DFT results

a-InGaZnO4, O atom (bonded to 1 Ga and 3 Zn; to 1 Ga and 2 Zn without the defect; 3.69 Å from the defect) at an O vacancy (charge +2; the missing O was bonded to 1 Ga and 2 Zn; nearest metals Zn at 2.6 Å, Zn at 2.8 Å, Zn at 2.9 Å, Ga at 2.9 Å and Ga at 3.5 Å); HSE06 on r2SCAN geometries (remark: such values missed their lab check; a learned potential made the glass); quadrupole coupling C_Q of ¹⁷O 3.50 MHz